Calculated properties

At the a study of an altermagnet's splitting in HSE06 (with r2SCAN+U's k-mesh correction) level, TiCrF7 [Imma, no. 74] (remark: from a coarse k-mesh) shows an average altermagnetic spin splitting (HSE06) of 0.010 eV.
At the a test of r2SCAN+rVV10's magnetic order (no splitting calculated) level, CsCuCl3 [P6122] shows an average altermagnetic spin splitting (HSE06) of 0.000 eV.
According to a study of an altermagnet's splitting in HSE06 (with r2SCAN+U's k-mesh correction), Mn2HgO4 [I41/amd, no. 141] has an average altermagnetic spin splitting (HSE06) of 0.083 eV.
According to a study of an altermagnet's splitting in HSE06 (with r2SCAN's k-mesh correction), Fe2CuNaTe4 [Cm, no. 8] (remark: from a coarse k-mesh) has an average altermagnetic spin splitting (HSE06) of 0.083 eV.
According to a study of an altermagnet's splitting in HSE06 (with r2SCAN+U's k-mesh correction), MoClF2 [P42/mnm, no. 136] has an average altermagnetic spin splitting (HSE06) of 0.026 eV.
According to a test of r2SCAN's magnetic order (no splitting calculated), double perovskite RuCoY2O6 has an average altermagnetic spin splitting (HSE06) of 0.000 eV.
According to a test of r2SCAN+U's magnetic order (no splitting calculated), monoclinic MnCuO2 has an average altermagnetic spin splitting (HSE06) of 0.000 eV.
At the a study of an altermagnet's splitting in HSE06 (with r2SCAN's k-mesh correction) level, MoMn2O5 [I41/amd, no. 141] (remark: from a coarse k-mesh) shows an average altermagnetic spin splitting (HSE06) of 0.049 eV.
According to a test of r2SCAN's magnetic order (no splitting calculated), MnLaSbO [P4/nmm, no. 129] has an average altermagnetic spin splitting (HSE06) of 0.000 eV.
At the a study of an altermagnet's splitting in HSE06 (with r2SCAN+U+rVV10's k-mesh correction) level, WOCl3 [C2, no. 5] (remark: from a coarse k-mesh) shows an average altermagnetic spin splitting (HSE06) of 0.075 eV.
At the a study of an altermagnet's splitting in HSE06 (with r2SCAN+U's k-mesh correction) level, Ba2Ni2O5 [Amm2] shows an average altermagnetic spin splitting (HSE06) of 0.014 eV.
According to a test of r2SCAN's magnetic order (no splitting calculated), ReV2O6 [P42/mnm, no. 136] has an average altermagnetic spin splitting (HSE06) of 0.000 eV.